Calculated properties

BaAu₂SnS₄ (I222)
functional: r2SCAN+rVV10
bulk modulus: 35 GPa

CaZnSnP₂(10-11) slab (P6₃mc)
functional: r2SCAN+rVV10
remark: may be polar
surface energy: 0.93 J/m2

AgZn₂AlO₄ (I-42m)
functional: DFT (r2SCAN)
volume: 12.1 Å³/atom

LiAl3SnSb2 (Imm2)
functional: HSEsol
calculated band gap: 1.12 eV

NbRu4Ga3 (Im-3m), (310) surface
functional: DFT (r2SCAN)
surface energy: 2.50 J/m2

Mg₆NiO₈ (Fm-3m)
functional: hybrid DFT (HSE06)
formation energy: -2.43 eV/atom

V₂WC₃(10-10) slab (P6₃/mmc)
functional: DFT (r2SCAN)
work function: 4.59 eV

Nb₄CoNi (P4/mcc)
functional: DFT (r2SCAN)
volume: 15.5 Å³/atom

ordered ZnTe₀.₈Se₀.₂ (P3m1)
functional: an independent-particle absorption spectrum (r2SCAN, shifted to HSE06's gap)
calculated height of the onset of absorption above the band gap: 0.47 eV
birefringence at 589 nm: 0.069
refractive index at 589 nm: 2.87

BaHfTe₃ (Pnma), temperature: 600, bands: hse06, carriers: electrons, doping: 19
functional: perturbation theory (r2SCAN)
electronic permittivity, as AMSET was given it: 13.1

TlPF6 (P63/mmc)
functional: the Bethe-Salpeter equation (on r2SCAN's bands)
binding energy of the lowest singlet exciton by the Bethe-Salpeter equation: 1.724 eV
height of the lowest singlet exciton above the lowest triplet: 2017.9 meV
best-polarised oscillator strength of the first bright exciton: 18.5 per nm³
total oscillator strength of the first bright exciton: 6.18 per nm³
separation of the lowest singlet from the first that isn't dark: 0.000 meV
height of the first bright exciton above the lowest singlet: 0.000 meV

ordered Mg₀.₅Cd₀.₅P₂ (Pc)
functional: DFT (r2SCAN)
bulk modulus: 60 GPa

TeSe (P3₂21)
functional: DD-r2SCANH with spin-orbit coupling
calculated band gap: 0.90 eV
measured: Se0.5Te0.5 (alloy, P3121): optical gap = 0.75 eV (approximate, nominal composition, optical absorption)

IrGe (Pnma)
functional: DFT (r2SCAN)
density: 14.07 g/cm³
energy above competing phases: -15 meV/atom
cohesive energy: 5.84 eV/atom
states at Fermi level: 0.52 per eV per atom

Ca₂BeSiF₂ (P6₃/mmc)
functional: DFT (r2SCAN)
formation energy: -2.26 eV/atom

2H-MoTe2 (P63/mmc), (0001) surface
functional: r2SCAN+rVV10
ionization potential: 5.09 eV
measured: ionisation energy = 4.9 eV ((0001) face, photoemission)